compound	symmetry	functional	result	measured
NaMg2Zr5N4	P-3m1	DFT-r2SCAN	crystallographic density D_x 4.93 g cm⁻³; formation energy ΔE_cp relative to the most competing phases 44 meV atom⁻¹; cohesive energy 5.62 eV/atom; N(E_F) 0.48 per eV per atom	-
β-ZnP₂	P2₁/c, monoclinic	DFT-r2SCAN	crystallographic density D_x 3.59 g cm⁻³; formation energy ΔE_cp relative to the most competing phases -121 meV atom⁻¹; cohesive energy 3.08 eV/atom	density = 3.55 g/cm³ (β, monoclinic)
Cs₂LiLuCl₆	Fm3̄m, cubic	r2SCAN+rVV10	crystallographic density D_x 4.01 g cm⁻³; formation energy ΔE_cp relative to the most competing phases -27 meV atom⁻¹; cohesive energy 4.08 eV/atom	-
Ca₃Ag₈PtV₁₆O₄₈	P4, tetragonal	r2SCANh	crystallographic density D_x 4.27 g cm⁻³; formation energy ΔE_cp relative to the most competing phases 13 meV atom⁻¹	-